DFT results

T2-V5SiB2, geometry optimized at the r²SCAN level by PBEsol + Boltzmann transport with a constant mean free path (remark: not checked against measurements) → orbital MR (B ⊥ I, Bλ = 100 T nm, three-axis average) 2.1 %, orbital MR (B ⊥ I, Bλ = 1000 T nm, three-axis average) 52 %, orbital magnetoresistance with field parallel to current (average of three axes, B times mean free path = 100 T nm) 0.67 %, orbital magnetoresistance with field parallel to current (average of three axes, B times mean free path = 1000 T nm) 11 %
the reaction Al(N(CH3)2)2(Me-amd)* → Al(N(CH3)2)2* + Me-amd* on Al/Co-terminated CoAl(110), Me-amd: N,N'-dimethylacetamidinate by optB88-vdW//rev-vdW-DF2 (remark: the same calculation in rev-vdW-DF2 missed its lab check; the program warned about an electronic state) → energy barrier for the surface reaction from the adsorbed initial state 0.39 eV, apparent activation energy relative to the gas-phase reactant -1.87 eV
a-In-Zn-O (cation ratio In:Zn = 5:1), O atom (bonded to 4 In; 3.65 Å from the defect) at an O vacancy (charge +2; the missing O was bonded to 3 In; nearest metals In at 2.0 Å, In at 2.3 Å, In at 2.7 Å, In at 3.2 Å and In at 3.3 Å) by HSE06 on r²SCAN geometries (remark: such values missed their lab check; a learned potential made the glass) → ¹⁷O quadrupole coupling constant (C_Q) 2.31 MHz
a-Ta2O5 (4.7 OH/nm²), reaction O-H* + Ru(EtCp)2 → O-Ru(EtCp)* + EtCpH (Ru(EtCp)2 = bis(ethylcyclopentadienyl)ruthenium) at a full inhibitor layer of trimethoxy(propyl)silane (bound by Si(nPr)(OMe)3 + H* → SiC5H13O2* + CH4O; 1.6 per nm²), less one molecule per cell,, 1.27 nm² supercell, gas pressure 10 Pa by transition-state theory on optB88-vdW//r²SCAN+rVV10 (remark: not checked against measurements; from a constrained structure, not a true saddle; one patch of a glass that a learned potential made; the slab has a lower form; with estimated vibrations) → Arrhenius activation energy of the surface reaction starting from the adsorbed state at 250 °C 0.91 eV, base-10 logarithm of the unimolecular rate constant from the adsorbed state in s⁻¹ at 250 °C 3.3, common logarithm of the rate coefficient for the reverse process (per second) at 250 °C 9.6, log10 of forward reaction events per site per second at 250 °C, disregarding the reverse reaction 1.0
SiHCl(ads) → SiH(ads) + Cl(ads) on the Ir(111) surface by optB88-vdW//rev-vdW-DF2 (remark: not checked against measurements) → reaction energy relative to isolated adsorbed species, without coadsorbate interactions -0.15 eV
XeF2 adsorbed on amorphous SiO2 functionalized with Si-CH3 groups at 4.1 per nm², coverage 0.69 per nm², reacted: split into Xe (unbound), CH3F (with CH3 from the surface, unbound) and F (on Si), 2 Xe-F bonds opened by ωB97M-V//r²SCAN+rVV10 (remark: not checked against measurements; one small patch, and a learned potential made the glass; other products may be lower) → ΔE_ads, reactive, from the gas phase (exothermic < 0) -6.79 eV
gas-phase dissociative electron attachment e⁻ + SeH(OEt) → Se(OEt) + H⁻ by B2GP-PLYP-D3(BJ)//ωB97X-D3(BJ) (remark: not checked against measurements) → thermochemical reaction threshold ΔE(0 K) 2.35 eV
CH3C(CH)(CH3)NH2/Co(0001) adsorption system by rev-vdW-DF2 → net QTAIM charge on the adsorbate -0.38 e, ΔΦ_ads at an area of 0.85 nm² per adsorbate -1.33 eV, wavenumber of the stiffest harmonic adsorbate mode 3405 1/cm
clean TiN(100), RuO4 adsorbed on a full inhibitor layer of acetylacetone (enol) (bound by Hacac → C5H7O2* + ½ H2; 3.4 per nm²), 1.78 nm² supercell, gas pressure 10 Pa by transition-state theory on optB88-vdW//r²SCAN+rVV10 (remark: not checked against measurements; each molecule is taken to wait as the bound ion; it binds more strongly between the inhibitors; its electronic state is in doubt; the adsorbed precursor is ionized, so this holds only at about one per cell; with estimated vibrations) → log10(equilibrium coverage) of the molecularly adsorbed species at 250 °C, as a fraction of sites and with reactions neglected 0.0
initially clean NiAl(110) after adsorption of 8.7 Br atoms per nm², removal of one surface atom as AlBr3(g), surface area of 0.92 nm² per cell by RPBE//r²SCAN+rVV10 (remark: not checked against measurements; an upper bound) → E_removal (easiest site found, any ligands from the surface) 0.00 eV
wurtzite aluminium nitride (P63mc), N on the Al site, ground-state configuration in each charge state by HSE06 hybrid DFT (remark: not checked against measurements) → defect relaxation volume in charge state +2 at E_F = E_VBM -10.5 Å^3, relaxation volume of the defect with charge +2, electron chemical potential at the CBM 3.5 Å^3, biaxial strain coefficient of the formation energy ((001) plane, tensile strain positive) in charge state +2, Fermi energy at the valence-band maximum 402 meV/%, dE^f/dε under [100] uniaxial tension, charge state +2, E_F = E_V 143 meV/%
wurtzite AlN(0001) sandwiched between short-circuited Hf(0001) electrodes, 8 cation planes thick, hcp Hf strained to fit the film, single domain by self-consistent HSE06 on r²SCAN+rVV10 geometries (remark: the same calculation in HSE06 missed its lab check; an interface reacted; a hybrid is unreliable in the metal) → Schottky barrier for electrons Φ_Bn (P away from the contact) 2.69 eV, φ_Bn at the interface where P points from the film into the electrode 3.04 eV, Schottky barrier for holes Φ_Bp (P away from the contact) 3.00 eV, p-type Schottky barrier with polarisation pointing towards the interface 2.64 eV
amorphous InGaZnO4 of low density (4.75 g/cm³), O atom (of those within 4 Å) whose 1s level changes most at an O vacancy holding one H (charge +1) by r2SCAN meta-GGA (remark: such values missed their lab check; a learned potential made the glass; some sites include a lasting rearrangement of the glass) → 3-site mean of the magnitude of C_Q = eQV_zz/h for O-17 bound to 2 In and 1 Zn 5.72 MHz, size of the quadrupole coupling C_Q of ¹⁷O (mean over the 4 sites where it's bonded to 1 In, 1 Ga and 1 Zn) 4.64 MHz, 3-site mean of the magnitude of C_Q = eQV_zz/h for O-17 bound to 1 In and 3 Zn 2.25 MHz
gas-phase reaction GaCl2(NH2) → GaCl(NH2) + Cl by r²SCAN-D4//PBE0-D3(BJ) (remark: not checked against measurements) → DH_298 (bond dissociation enthalpy) 417.0 kJ/mol
Ca+Ti co-substituted AlN in the zinc blende structure (cation site fractions: Ca 25%, Ti 25%), no applied stress, one SQS realization with cell contents Al24Ca12Ti12N48 by r²SCAN+rVV10 → Al effective coordination number 3.8, d_mean(Al), bond length 1.914 Å, Ti effective coordination number 3.8, d_mean(Ti), bond length 1.926 Å, Ca effective coordination number 3.9, d_mean(Ca), bond length 2.274 Å
amorphous MoO3 slab with a surface OH density of 4.1 per nm², modeling the native oxide on molybdenum, HfCl4 adsorbed on a full inhibitor layer of butanethiol (bound by BuSH + OH* → C4H9S* + H2O; 4.1 per nm²), 1.46 nm² supercell, gas pressure 10 Pa by transition-state theory on rev-vdW-DF2//r²SCAN+rVV10 (remark: not checked against measurements; one patch of a glass that a learned potential made; with estimated vibrations) → log10(equilibrium coverage) of the molecularly adsorbed species at 250 °C, as a fraction of sites and with reactions neglected -9.9
bare C54-TiSi2(001), full inhibitor layer of butanal (bound by butanal → C4H7O* + H*), 1.57 nm² cell, 3.8 molecules per nm² by RPBE//r²SCAN+rVV10 (remark: r2SCAN+rVV10 missed its lab check on layers' densities and losses; the slab has a lower form) → mean ΔE_rxn per molecule -0.01 eV, re-adsorption reaction energy of the least strongly bound molecule 0.97 eV
carborundum (P63mc), Si-site Ti at the Si-core 30° partial (Shockley type, basal plane), 4H polytype, Burgers vector 1/3⟨1-100⟩, line along ⟨11-20⟩, glide plane (0001), core structure: glide set, with its core atoms paired along the line, one defect per 12.3 Å of line by dielectric-dependent r²SCAN hybrid on r²SCAN geometries (remark: the same calculation in r2SCAN missed its lab check in Si) → defect–dislocation binding energy for q = 0, positive for attraction 0.64 eV
tricarbonyl(2,3-dimethylbutadiene)ruthenium adsorbed on bare RuAl(110), coverage 1.00 per nm², reacted: split into RuC8H10O2 (on Al and Ru) and CO (on Ru), 1 Ru-C bond opened by rev-vdW-DF2 (remark: the same calculation in r2SCAN+rVV10 missed its lab check; other products may be lower) → ΔE_ads, reactive, from the gas phase (exothermic < 0) -4.10 eV
anatase TiO2 (I41/amd), N on O's site, charge 0, spin 1/2, about C2v symmetry, nucleus: Ti with 5 O at 1.92 to 2.00 Å and 1 N at 2.07 Å, 2.07 Å from the atom with the most spin by HSE06 hybrid DFT (remark: this charge is never the stable one) → smallest-magnitude principal value of the ⁴⁷Ti hyperfine tensor 2.41 MHz, ⁴⁷Ti hyperfine matrix eigenvalue with the second-largest absolute value 3.45 MHz, ⁴⁷Ti hyperfine matrix eigenvalue with the largest absolute value 4.30 MHz, core correction A_1c to the isotropic ⁴⁷Ti HFCC -0.23 MHz
gas-phase reaction RhH(CO)4 → Rh(CO)4 + H by ωB97M(2)//PBE0-D3(BJ) (remark: not checked against measurements) → molar reaction enthalpy at 298 K 295.2 kJ/mol
perovskite-type SrTiO3 in which barium replaces 3 of the strontium atoms in 4 formula units, lowest arrangement found, (110) film at +2% biaxial strain, space group Pm by DD-PBE0 on r²SCAN+rVV10 geometries (remark: not checked against measurements; for one orientation of the dopants) → computed E_gap 4.0 eV
polar orthorhombic (Pca21) HfO2 with Sc on 6.25% of the cation sites, compensating vacancies on 1.56% of the O sites and uncompensated vacancies on 3.12% of the O sites, stress-free, one quasi-random Hf30Sc2O61 cell, uniform polarization reversal with the polar and spacer layers swapping roles by DFT (PBEsol) (remark: not checked against measurements) → ΔE(reversed − initial), same dopant site occupancy 20.4 meV per formula unit, spontaneous polarization P_s (half the switched charge along c) 53.9 μC cm⁻²
second transition state of W-O bond breaking during aqueous etching of WO3 with H2SO4 (modeled by the WO2(OH)-OWO2OH cluster), 3 further explicit waters, etchant at 1 mol/L, its parts already together, a path on which the metal first binds the new group; at this point: W-O forms by B3LYP-D4/C-PCM → length of the W–O bond to the leaving group 1.941 Å, abs(ν_imag) 60 1/cm, W-O distance (forming bond) 2.965 Å, ∠(forming bond, bond to LG) 85 degrees